Calculated properties

Calculations on the reaction AlH(N(CH3)2)* → AlH* + N(CH3)2* on Al/Cu-terminated θ-CuAl2(101) with RPBE//rev-vdW-DF2 yield an energy barrier for the surface reaction from the adsorbed initial state of 1.00 eV.

Calculations on a free-standing (110)-cut slab of CaF₂-type CeO2 (Fm-3m) containing 8 cation planes (at +2% biaxial strain, bare) with r²SCAN+rVV10 (remark: not checked against measurements) yield a normal stress along the film's 5.54 Å in-plane cell edge for bulk material under identical strain (compression negative) of 7.11 GPa, a σyy of the identically strained bulk (in-plane y ⊥ 5.54 Å lattice vector, tensile > 0) of 4.18 GPa, an absolute off-diagonal in-plane stress σxy of the equally strained bulk crystal (x ∥ 5.54 Å lattice vector) of 0.02 GPa, a surface stress fxx (x along the 5.54 Å cell edge, tensile > 0) of -1.09 N/m, a surface stress ⊥ 5.54 Å cell edge (+ tensile, − compressive) of 3.44 N/m and a shear surface stress abs(f12) (axis 1 along the 5.54 Å lattice vector) of 0.01 N/m.

With ωB97X-D3(BJ), we obtain for the reactant complex of the gas-phase oxidative addition Rh(C2H4)(acac) + CH3OH → RhH(C2H4)(CH3O)(acac) (singlet; acac: acetylacetonate) a d(O–H) for the bond broken by the reaction of 0.97 Å, a MBO(O–H) for the bond broken during the reaction of 0.94, a Rh–O distance (bond formed in the reaction) of 2.13 Å, a Mayer bond index of the Rh-O bond that the reaction creates of 0.35, a Rh–H distance (bond formed in the reaction) of 2.51 Å and a Mayer bond index of the Rh-H bond that the reaction creates of 0.00.

With HSE06, we obtain for a near-interface Si dangling bond (back-bonds to 2 Si, 1 O) with its Si replaced by As, HfSiO4 on Si(001) (0.6 Å into the Si from interface 2, the lower (001) face of Si against HfSiO4) (remark: one site in one model; shallow levels aren't counted) a charge state stable for all Fermi levels in the Si band gap of 0.00 e.

With r²SCAN on r²SCAN+rVV10 geometries, we obtain for an F atom (bonded to Si) of intact adsorbed SiF2 on clean C54-TiSi2(001) slab (coverage 0.64 per nm²) (remark: the thin slab distorts; the surface is metastable, as it has a lower form; a bond of the surface opens) a Bader charge on F in the ground state of -0.86 e, a net Bader charge of the core-ionized fluorine atom, core-hole charge included of -0.09 e and a screening electrons gained by the adsorbate with the core hole (Bader count, which overstates charge transfer) of 0.90.

With optB88-vdW//rev-vdW-DF2, we obtain for SiCl3CH3 on Co/Si-terminated CoSi2(110) (remark: the same calculation in rev-vdW-DF2 missed its lab check) an adsorption energy E_ads (negative = bound) of -0.59 eV and a formation energy ΔEf with respect to gaseous CH4, SiH4, HCl and H2 of -3.05 eV.

With r²SCAN+rVV10//rev-vdW-DF2, we obtain for the reaction Si(CH3)3(OC(CH3)(CHC(CH3)(O)))* → Si(CH3)2(OC(CH3)(CHC(CH3)(O)))* + CH3* on Ni(111) (remark: the same calculation in rev-vdW-DF2 missed its lab check) an energy barrier for the surface reaction from the adsorbed initial state of 1.12 eV and a transition-state energy referenced to the vapor-phase reactant of -1.37 eV.

Calculations on (0001)-oriented wurtzite Al0.67Sc0.33N between shorted (110)-oriented molybdenum electrodes (8 cation planes thick, ordered alloy with zigzag chains of the rarer cation, bcc Mo strained to fit the film, abrupt single-domain model, with Ru in place of the metal of the electrode's first plane at its top interface, polarized away from the top interface) with r²SCAN+rVV10 (remark: not checked against measurements; an electrode reconstructed) yield an n-type barrier-height shift at the top interface compared with the unmodified one of 0.53 eV.

With PBEsol ΔSCF on HSE06 geometries, we obtain for an N atom (bonded to 1 Al at 1.90 Å and 3 Ga at 1.94 to 1.98 Å; 3.2 Å from the defect's centre; 6.0 Å into the Al0.25Ga0.75N from the interface at the Ga face (0001) of GaN) at an N vacancy (charge +1; 6.1 Å into the Al0.25Ga0.75N from the interface at the Ga face (0001) of GaN) in a stack of fully strained Al0.25Ga0.75N epilayer on GaN(0001) (remark: atoms' shifts narrowly missed their lab check; one small model of the interface; the alloy is an ordered stand-in; includes this model's interface dipole) a N 1s XPS chemical shift relative to the average binding energy inside defect-free GaN of 0.26 eV, a N 1s initial-state shift with respect to the average binding energy in the interior of the GaN without the defect of 0.24 eV and a core-hole screening term in the nitrogen 1s photoemission shift from the mean line inside the GaN before the defect is introduced of 0.02 eV.

Calculations on a defect pair of a N dopant on an O site and a N dopant on an O site in cubic Y2O3 (charge +1, spin 1/2, about C2 symmetry) with r²SCAN on HSE06 geometries yield a combined contribution of all nitrogen atoms to the net spin magnetisation of 0.88 electrons, a combined contribution of all oxygen atoms to the net spin magnetisation of 0.03 electrons and a combined contribution of all yttrium atoms to the net spin magnetisation of 0.09 electrons.

Calculations on a defect pair of the Li interstitial and an Al dopant on a Si site in alpha-quartz SiO2 (P3221, No. 154) (charge +1, spin 1/2, about C1 symmetry, nucleus: Si with 4 O at 1.59 to 1.69 Å, 1.69 Å from the atom with the most spin) with r²SCAN on HSE06 geometries (remark: HSE06, which gave the structure, may spread the hole too far; the isotropic part lacks core polarization) yield a ²⁹Si isotropic hyperfine coupling constant of 27.7 MHz and an anisotropic HF interaction constant b for ²⁹Si (defined by A∥ = a + 2b) of 0.40 MHz.

Calculations on the first saddle point along the Sc–O bond-breaking path for ScCl2(H2O)-OSc(OH)2(H2O) (Sc2O3 cluster model) + F⁻ in water (3 further explicit waters, etchant at 1 mol/L, a path on which the metal first binds the new group; at this point: Sc-F forms) with B3LYP-D4/C-PCM yield a Sc–O(leaving group) distance of 2.045 Å, an absolute value of the imaginary frequency of 106 cm⁻¹, a forming Sc–F bond distance of 2.816 Å and an angle between the forming bond and the leaving-group bond of 74 °.

Calculations on a defect pair of a Mg dopant on a B site and a C dopant on a B site in BN (F-43m, No. 216) (charge +1, spin 1/2, about Cs symmetry, nucleus: C with 4 N at 1.44 to 1.52 Å, part of the defect, 4.3 Å from the atom with the most spin) with PBEsol on HSE06 geometries yield a ¹³C Fermi contact term a of -0.43 MHz, a ¹³C anisotropic hyperfine parameter b (A∥ = a + 2b) of 0.23 MHz and a spin-up minus spin-down electron count in the atom's Voronoi cell of 0.001 electrons.

Calculations on O vacancy with 2 added F atoms near the amorphous HfO2/amorphous InGaZnO4 interface (2.0 Å into the amorphous InGaZnO4 from interface 2) with HSE06 (remark: one site in one model; shallow levels aren't counted; the defect moves or rebonds away from this site) yield a stable defect charge at EF − EV = 0, with EV that of a-InGaZnO4 of 2 e and a stable charge q with the Fermi energy at the amorphous InGaZnO4 conduction-band edge of 0.00 e.

With r²SCAN+rVV10, we obtain for a surface Zr atom (bonded to 6 O, and to S of the adsorbate; 1.1 Å below the adsorbate-free surface's top heavy atom) beside intact adsorbed MeSH on clean (-111) face of ZrO2 in the monoclinic phase (coverage 0.75 per nm²) (remark: at best metastable, as a reacted form is lower) a d_min(Zr–O) of 2.09 Å, a maximum Zr–O bond length of 2.29 Å and a Zr–S bond length to the adsorbate of 2.81 Å.

With rev-vdW-DF2 on r²SCAN+rVV10 geometries, we obtain for isolated In atom on free-standing monolayer 1H-MoS2 stretched biaxially by 6%, with two closest-spaced S vacancies on opposite faces (remark: not checked against measurements; the saddle is unconfirmed; assumes that the spin changes freely; leaving the opening costs more) a penetration barrier through the sheet from the landing site of 1.13 eV and an energy barrier for passing through the monolayer from its lowest-energy site of 1.06 eV.

Calculations on the reaction Ir(EtCp)(cod)* → Ir(cod)* + (EtCp)* on Ir(211) (cod: 1,5-cyclooctadiene) with optB88-vdW//rev-vdW-DF2 (remark: the same calculation in rev-vdW-DF2 missed its lab check; an adsorbate's ring lies on the surface, and has nearly left its metal) yield an energy barrier for the surface reaction from the adsorbed initial state of 0.53 eV.

With r²SCAN+rVV10 on rev-vdW-DF2 geometries, we obtain for an ordered monolayer of the thiol C6H6S (R-SH → RS* + ½ H2, R = phenyl) on pristine Al(111) (4.84 molecules per nm², 2 per cell) (remark: not checked against measurements) a substrate work function before coating of 4.16 eV.

Calculations on a threefold-coordinated Si atom with one dangling bond and three O neighbours, near the interface between SiO2 and Si0.75Ge0.25(110) strained to the Si lattice (4.3 Å into the amorphous SiO2 from interface 2, total charge 0, reaction: Si-H + H′2 → Si-H′ + HH′) with r2SCAN (remark: one path at one site in one model; the same calculation in HSE06 missed its lab check) yield an ETS − EIS of 2.50 eV, a reverse barrier of 2.41 eV and a reaction energy ΔEr (EFS − EIS) of 0.09 eV.

With RPBE ΔSCF on r²SCAN+rVV10 geometries, we obtain for an Al atom (in CH3Al; bonded to C, and to N of the surface) of the adsorbed product of the step AlMe2* → AlMe* + Me* (earlier: AlMe3 monomer dissociates at its bond to Me) on bare TiN(100) (coverage 0.86 per nm²) (remark: not checked against measurements; the program warned about the relaxation's electronic state; the product may have lower forms) a core-level Al 2p3/2 binding-energy shift (relative to Al bonded to 3 C in gaseous AlMe3, after adding the adsorbate-free surface's work function) of -4.30 eV.

With r²SCAN+rVV10 on rescaled rev-vdW-DF2 geometries, we obtain for a single Mg_Al defect 2.9 Å beneath the Al-terminated NiAl(100) surface (remark: the same calculation in rev-vdW-DF2 missed its lab check on pure metals; the clean slab may be magnetic) a reaction energy ΔE for host + Mg(s) → Mg-substituted host + Al(s) of 0.86 eV.

With r²SCAN on HSE06 geometries, we obtain for a defect pair of a Mg monovacancy and a Li dopant on a Mg site in rock-salt MgO (charge -1, spin 1, about C2v symmetry, nucleus: O with 5 Mg at 2.02 to 2.07 Å, 3.06 Å from the atom with the most spin, mean of 2 alike) (remark: in a test radical the isotropic part was over 25% off the all-electron value) an a_iso(¹⁷O) of -6.81 MHz and an A_dip(¹⁷O) (A∥ = A_iso + 2A_dip) of -7.40 MHz.

With r2SCAN, we obtain for an O atom (bonded to 1 In and 3 Zn at 1.95 to 2.20 Å) in amorphous In-Ga-Zn-O (In:Ga:Zn = 2:1:3) (defect-free, quenched sample 4) (remark: such values missed their lab check; a learned potential made the glass) a NQCC C_Q for ¹⁷O of -3.38 MHz and an EFG tensor asymmetry of 0.26.

With HSE06 on r²SCAN geometries, we obtain for an O atom (bonded to 2 In and 2 Zn; 2.80 Å from the defect) at an O vacancy holding one H (charge +1; as H on metal; the missing O was bonded to 3 In and 2 Zn; nearest metals Zn at 1.9 Å, In at 2.1 Å, In at 2.5 Å, In at 2.7 Å and Zn at 2.7 Å) in amorphous In-Zn-O with In:Zn = 1:2 (remark: such values missed their lab check; a learned potential made the glass) a NQCC C_Q for ¹⁷O of -2.20 MHz.

Calculations on splitting of Si(CH3)(OH)2–OSiH3 (a cluster mimicking low-k organosilica) at the Si–O bond by OH⁻ under aqueous conditions (4 further explicit waters, etchant at 1 mol/L, associative path) with PBE0-D3(BJ)/SMD//B3LYP-D4 (remark: this method missed its lab check) yield a ΔGRC relative to isolated reactants (T = 25 °C) of -17.3 kJ/mol, a ΔG_TS1 relative to the sum of the isolated reactants (Si–O bond making, T = 25 °C) of 53.6 kJ/mol, a ΔG of the adduct intermediate with respect to the separate reactants at 25 °C of 31.8 kJ/mol, a Gibbs energy at 25 °C of the second transition state, where the silicon–oxygen bond breaks, referenced to infinitely separated reactants of 42.5 kJ/mol and a free energy of the product complex with respect to the isolated reactants at 25 °C of -17.3 kJ/mol.

Calculations on one impact of a neutral 5 eV Cl atom on F/Si(100) at a coverage of 13.5 atoms/nm² (starting from the clean p(2×2) buckled-dimer surface) (incident along the normal, aimed at a point 0.1 Å from the highest Si atom, on a line that passes 1.30 Å from F 0.8 Å above the top and 1.50 Å from F 0.6 Å above the top, slab at 0 K, at the moment of the greatest force on the projectile) with r²SCAN molecular dynamics (remark: one trajectory, not a mean) yield a force F exerted on the projectile of 13.8 eV/Å, a distance r from the incident particle to the nearest Si atom of 1.74 Å, a depth of the incident particle beneath the highest host atom (negative when above) of -1.86 Å and a projectile kinetic energy of 0.67 eV.

Calculations on dissociation of adsorbed O2 into 2 adsorbed O atoms on Rh(211) at an O precoverage of 7.5 nm⁻² (1.07 nm² cell) with RPBE//rev-vdW-DF2 (remark: the layer rearranges into a higher form than its reference, and a lower one may exist; any barrier to entering the layer is left out; no saddle, as the path falls straight to the products) yield a barrier along the proposed path, relative to the gas-phase reactant of -0.28 eV.

With r²SCAN-D4/SMD//B3LYP-D4, we obtain for Ti-O bond breaking by F⁻(aq) in TiO2 modeled as a Ti(OH)F2-OTi(OH)3 cluster (3 further explicit waters, etchant at 1 mol/L, an alternative to the lowest path found, a path on which the metal first binds the new group) (remark: this method missed its lab check; rough, as a constrained structure stands in for a saddle; the metal has fewer neighbors than in many solids, so may react far more easily than its film; the metal may hold too few waters; ωB97M-V's barriers on metals are below measured ones; forms with a further bridge, which can be much lower, were left out) a Δ‡G at 25 °C (greatest increase from the reactants or any preceding local minimum) of 54.4 kJ/mol.

With CCSD(T)//ωB97X-D3(BJ), we obtain for the gas-phase dipolar dissociation e⁻ + FeF2(CO)2 → FeF2(CO)⁻ + CO⁺ + e⁻ (remark: not checked against measurements) a minimum energy thermochemically required for the reaction at 0 K of 12.86 eV.

With rev-vdW-DF2, we obtain for adsorbed SiHI2 on NiSi(111) (mixed Ni/Si termination, Ni precoverage 7.8 nm⁻²) (1.16 nm² cell) (remark: an adsorbate has partly split; an adsorbed state may be short-lived) a d_min(I–Ni), adsorbate I to surface Ni of 2.52 Å, a d_min(Si–Ni), adsorbate Si to surface Ni of 2.18 Å, a maximum I-Si bond length within the adsorbate of 3.00 Å and an intramolecular Si–H bond length of the adsorbed species of 1.50 Å.

With LAK with a full core hole on r²SCAN geometries, we obtain for an O atom (neighbours Zn at 1.87 Å (which has 4 O), Ga at 1.97 Å (5 O), In at 2.13 Å (6 O), In at 2.34 Å (7 O)) in amorphous In-Ga-Zn-O (In:Ga:Zn = 3:1:2) (defect-free, quenched sample 6, 1 eV broadening, energy scale calibrated to ZnO's measured peak) (remark: not checked against measurements; a learned potential made the glass) an O K-edge absorption cross section at the 1st of 2 peaks of 1.30 Mb and a σ_abs at O K-edge peak 2 of 2 of 0.51 Mb.

Calculations on a Ga atom (bonded to 4 O; 3.83 Å from the defect) at an O vacancy holding one H (charge -1; as H on metal; the missing O was bonded to 4 In; nearest metals In at 2.0 Å, In at 2.1 Å, In at 2.3 Å, In at 2.4 Å and In at 3.8 Å) in amorphous In-Ga-O with In:Ga = 1:1 with HSE06 on r²SCAN geometries (remark: such values missed their lab check; a learned potential made the glass; it may ionize in a larger cell; metals trap two of the electrons, and in HSE06 such forms are almost never as stable as charge +1) yield a NQCC C_Q for Ga-71 of -24.2 MHz.